Simulation summary

PBEsol ΔSCF on r²SCAN+rVV10 geometries gives a surface Al atom (bonded to 3 O and H; 0.3 Å above the adsorbate-free surface's top heavy atom; one of 2 alike) beside reacted SiH4 (split into SiH3 (on Al and O) and H (on Al)) on bare α-Al2O3(0001) (coverage 0.73 per nm²) (remark: its lab check passed, but had no case like this; its calibration, in a metal, may not carry over; other products may be lower) an Al 2p3/2 BE (vs. E_vac of the adsorbate-free surface, one-point calibration to experiment) of 78.52 eV.